DFT results

1. monoclinic Rb2NaMnO4 in P21/m, monoclinic: HSEsol largest local magnetic moment (spin contribution) 1.630 μ_B
2. CsCrTe2 in R-3m, (11-20) surface, 6.2 Å film: DFT-HSE06 largest local magnetic moment (spin contribution) 3.712 μ_B
3. trigonal NaTl2CrCl6 in P-3m1, trigonal, (11-20) face, 6.9 Å film: DFT-HSE06 largest local magnetic moment (spin contribution) 2.866 μ_B
4. monoclinic RbCaVI2Cl4 in C2, monoclinic: DFT-PBEsol largest local magnetic moment (spin contribution) 1.867 μ_B, E_mix (ref. RbCaVCl6 and RbCaVI6, both P312) -11.35 meV per atom